Calculations on Li2TlGaTe4 (#82) with SOGGA (remark: doubtful: it includes the strain energy of another functional's geometry) yield a ΔH_f of -0.44 eV per atom.